Computed values

HSE06 gives Y4SiAs2Se (space group #119) a theoretical E_gap of 0.00 eV.
HSE06 predicts that the (110) facet of YAlO3 (space group #26) (11.8 Å thick layer) has a theoretical E_gap of 5.21 eV.
HSE06 predicts that the (010) surface of Co2V2O7 (space group C2/m) (8.5 Å film) has a theoretical E_gap of 3.38 eV.
PBEsol gives the (010) surface of YScGe2 (space group Pmc21) (11.1 Å film) a theoretical E_gap of 0.00 eV.
As measured, bulk Rh2O3 (I, R-3c) has a band gap of 1.4 eV. PBEsol predicts that the (100) facet of Rh2O3 (space group #60) (3.6 Å thick layer) has a theoretical E_gap of 0.00 eV.
LDA predicts that the (11-20) surface of La2BiS (space group R-3m) (10.9 Å film) has a theoretical E_gap of 0.00 eV.
MVS predicts that MgFeIr2 (space group #225) has a theoretical E_gap of 0.00 eV.
HSE06 predicts that the (100) facet of In8Al (space group #139) (15.2 Å thick layer) has a theoretical E_gap of 0.00 eV.
DD-RSH-CAM predicts that MgCdHf2Ti2O10 (space group #8) has a theoretical E_gap of 6.28 eV.
PBEsol gives TaNbRu3 (space group #63) a theoretical E_gap of 0.00 eV.
When Ca2Nb2O7 (phase not stated) is measured, the band gap is 4.3 eV (powder). sX-LDA predicts that Ca2Nb2O7 (space group C2/m) has a theoretical E_gap of 5.61 eV.
PBEsol gives BaIr4Si4 (space group #87) a theoretical E_gap of 0.00 eV.